Simulation summary

1. Cu2ZnSiS4 (CZSiS) in Pnma, P_S: r2SCAN, against HSE06's band edges EA − EV 0.51 eV, distance of the deepest charge transition level from the closer band edge 0.51 eV, defect-related photoluminescence (PL) peak energy 1.89 eV, classical barrier for nonradiative carrier capture 6.28 eV